## monoclinic Ga₂O₃, chromium at the gallium position, charge +2, spin 1/2, on the Ga site with 4 O at a mean 1.84 Å, about Cs symmetry, nucleus: Ga with 4 O at 1.82 to 1.92 Å, 3.06 Å from the atom with the most spin, mean of 2 alike
HSE results
remark: the isotropic part lacks core polarization
⁶⁹Ga principal hyperfine coupling constant (smallest in magnitude): 34.5 MHz
⁶⁹Ga A-tensor eigenvalue of intermediate magnitude: 34.6 MHz
largest-magnitude principal value of the ⁶⁹Ga hyperfine tensor: 44.3 MHz

## Ga1 N1, gallium–nitrogen divacancy, charge +2, spin 1, about Cs symmetry, nucleus: Ga with 4 N at 1.92 to 1.95 Å, 1.92 Å from the atom with the most spin, mean of 2 alike
HSE results
remark: the isotropic part lacks core polarization
⁶⁹Ga principal hyperfine coupling constant (smallest in magnitude): -52.2 MHz
⁶⁹Ga A-tensor eigenvalue of intermediate magnitude: -53.1 MHz
largest-magnitude principal value of the ⁶⁹Ga hyperfine tensor: -54.2 MHz

## Ga1 In1 O4 Zn1 (space group P2/m, #10), nitrogen at the oxygen position, Ga and Zn ordered in rows, charge +1, spin 1, on the O site with 2 Ga and 2 Zn at a mean 1.99 Å, about Cs symmetry, nucleus: Ga with 4 O at 1.84 to 1.88 Å, 2.67 Å from the atom with the most spin
HSE results
remark: this charge is never the stable one; the isotropic part lacks core polarization
⁶⁹Ga principal hyperfine coupling constant (smallest in magnitude): -27.8 MHz
⁶⁹Ga A-tensor eigenvalue of intermediate magnitude: -29.6 MHz
largest-magnitude principal value of the ⁶⁹Ga hyperfine tensor: -29.7 MHz

## As1 Ga1, interstitial nitrogen atom, charge 0, spin 1/2, about C2v symmetry, nucleus: Ga with 4 As at 2.41 to 2.44 Å, 2.41 Å from the atom with the most spin, mean of 2 alike
HSE results
remark: the isotropic part lacks core polarization
⁶⁹Ga principal hyperfine coupling constant (smallest in magnitude): -43.8 MHz
⁶⁹Ga A-tensor eigenvalue of intermediate magnitude: -44.6 MHz
largest-magnitude principal value of the ⁶⁹Ga hyperfine tensor: -52.0 MHz

## bixbyite In₂O₃, gallium at the indium position, charge +1, spin 1/2, on the In site with 6 O at a mean 2.18 Å, about C1 symmetry, nucleus: Ga with 6 O at 1.97 to 2.13 Å, part of the defect, 2.13 Å from the atom with the most spin
HSE results
remark: the isotropic part lacks core polarization
⁶⁹Ga principal hyperfine coupling constant (smallest in magnitude): -44.2 MHz
⁶⁹Ga A-tensor eigenvalue of intermediate magnitude: -45.5 MHz
largest-magnitude principal value of the ⁶⁹Ga hyperfine tensor: -46.9 MHz